Calculated properties

[HISS] ordered Hf0.5Zr0.5O2 [Pc], Ga substituting for Hf complexed with an O vacancy, 2Hf+1Zr-coordinated O site (mean 2.11 Å), net spin polarization 1 μB in the +2 charge state and 0 μB in the +1 charge state (remark: the host also self-traps holes; such values missed their lab check): vertical photoionization energy for hole emission from charge state +2 = 2.65 eV